| Crystal | Functional | Remark | ε$_{∞}$ | Static permittivity ε$_{s}$ |
|---|---|---|---|---|
| amorphous Mg-doped Ga$_{2}$O$_{3}$ (5 cation % Mg) | r2SCAN+rVV10 | a learned potential made the glass | 3.54 | 11.1 |
| amorphous arsenic-tellurium-selenium (38 at.% As, 25 at.% Te and 37 at.% Se) | r2SCAN+rVV10 | a learned potential made the glass | 10.6 | 15.5 |